With optB88-vdW, we obtain for ZrSe2 (zirconium diselenide) (No. 166) a lowest zone-center optical phonon frequency (negative if imaginary) of 93.25 cm-1.
Calculations on BaPt2As (No. 122) (-3% strain along the [110] axis, no transverse cell relaxation) with r²SCAN+SOC (remark: doubtful) yield an elastic strain energy of 7.010 meV per atom.
Calculations on ZrNbV4 (No. 216) (uniaxially strained by +1% along [111]) with optB88-vdW yield an average volume per atom of 16 Å³ per atom.
With vdW-DF-cx, we obtain for HfSnPtSe3S3 (No. 1) (remark: doubtful) a me* of 0.71 mₑ.
Calculations on Sc2TiPtN (No. 123) with BEEF-vdW yield a D(E) averaged from about 0.2 eV below to about 0.2 eV above EF of 0.885 states/eV per atom.
Calculations on ZrScFePd (I4/mmm) with vdW-DF-cx yield a magnetic moment of 0.1 μB per atom.
With HSEsol, we obtain for KNaLiVS4 (I-4) a calculated band gap of 2.4 eV.
With PET-MAD-S 1.6 (machine-learned potential), we obtain for ZrV3 (No. 225) (fixed TiV3 cell) (remark: without LO-TO splitting) a maximum zone-center phonon frequency (no LO-TO splitting) of 259 cm-1.
With r²SCAN+rVV10, we obtain for PtNi2Si4 (No. 166) (pressurized to 6 GPa) a D(E) averaged from about 0.2 eV below to about 0.2 eV above EF of 0.246 states/eV per atom.
With r2SCAN meta-GGA, we obtain for CsN2 (No. 139) (fixed CsO2 cell) a mean nearest-neighbour distance of 1.784 Å and a mean first-shell distance at the N site of 1.155 Å.
Calculations on Co4CuAgAl2 (No. 65) (ε_biax = +4.5% in the (001) plane, all other strains zero) with r2SCAN meta-GGA yield a calculated band gap of 0.0 eV.
Calculations on ZrSi4C5 (No. 156) with DFT (PBEsol) yield a me* of 0.70 mₑ.
Calculations on ordered Sn0.4Ge0.6 (No. 44) with r²SCAN+rVV10 yield an average volume per atom of 27 Å³ per atom.
With r2SCAN meta-GGA, we obtain for Zn2GeTe4 (No. 121) (remark: without LO-TO splitting) a maximum zone-center phonon frequency (no LO-TO splitting) of 224 cm-1.
With r2SCAN meta-GGA, we obtain for Ba2AuP (No. 166) a me* of 0.32 mₑ.
With r²SCAN+rVV10, we obtain for Cd2SeTe (R3m) (-2% uniaxial strain along [0001]) a calculated Eg^dir of 0.656 eV.